* thermal ALD of CuAl2 on Al/Cu-terminated θ-CuAl2(101) from Cu(acac)2, then Al(N(CH3)2)3, then H2, doses: 10 Pa for 2 s then 100 Pa for 10 s then 100 Pa for 10 s, with 5 s purges, acac: acetylacetonate: a mean-field microkinetic model on r2SCAN+rVV10//rev-vdW-DF2 (worse than guessing on published processes) (remark: this model missed its lab check; growth from the precursor alone may be false; the precursor already loosens a ligand as it lands; the model has no sink for the precursor's carbon, so any that stays limits growth; saturation is unsure, as dense layers rebuild the surface; no growth of CuAl2, with solid Al2O3 favoured; that may be false, as this functional puts deposition too far uphill; the co-reactant alone keeps depositing its own metal) net Al growth per cycle at 400 °C 0.00 atoms/nm², net Cu growth per cycle at 400 °C 0.00 atoms/nm²
* thermal ALD of Al3Ti on Al-terminated Al3Ti(110) from Ti(N(CH3)2)2Cl2, then Al(C2H5)3, doses: 10 Pa for 2 s then 100 Pa for 10 s, with 5 s purges: a mean-field microkinetic model on r2SCAN+rVV10//rev-vdW-DF2 (worse than guessing on published processes) (remark: this model missed its lab check; growth from the precursor alone may be false; the model has no sink for the precursor's carbon, so any that stays limits growth; saturation is unsure, as dense layers rebuild the surface; the cycles deposit an excess of the co-reactant's metal, with solid C favoured; the co-reactant alone keeps depositing its own metal; the precursor alone deposits more if its residues can form a compound) net Al growth per cycle at 400 °C 5.6 atoms/nm²
* thermal ALD of CoAl on Al/Co-terminated CoAl(110) from Co(EtCp)2, then Al(N(CH3)2)3, then H2, doses: 10 Pa for 2 s then 100 Pa for 10 s then 100 Pa for 10 s, with 5 s purges: a mean-field microkinetic model on optB88-vdW//rev-vdW-DF2 (worse than guessing on published processes) (remark: this model missed its lab check; the model has no sink for the precursor's carbon, so any that stays limits growth; no growth of CoAl, with solid AlN favoured; that may be false, as this functional puts deposition too far uphill; not yet steady) net Al growth per cycle at 200 °C 0.035 atoms/nm²
* thermal ALD of Ni2Al3 on Al-terminated Ni2Al3(10-11) from Ni(tmeda)Cl2, then AlH(CH3)2, doses: 10 Pa for 2 s then 100 Pa for 10 s, with 5 s purges, tmeda: tetramethylethylenediamine: a mean-field microkinetic model on optB88-vdW//rev-vdW-DF2 (worse than guessing on published processes) (remark: this model missed its lab check; the precursor already loosens a ligand as it lands; the model has no sink for the precursor's carbon, so any that stays limits growth; the cycles deposit an excess of the co-reactant's metal, off the film's composition, with solid C favoured; the co-reactant alone keeps depositing its own metal) net Al growth per cycle at 400 °C 100000 atoms/nm², net Ni growth per cycle at 400 °C 3.0 atoms/nm²